DFT results

Calculations on near-interface oxygen vacancy in a-Al2O3/a-InGa3Zn2O8 (0.7 Å into the amorphous Al2O3 from interface 1, total charge 0, reaction: the O vacancy + H2 → 2 H on its cations) with HSE06 (remark: one path at one site in one model; the reactants have a lower arrangement; not checked against measurements) yield a forward barrier of 0.37 eV and a reaction energy (final less initial state) of -1.76 eV.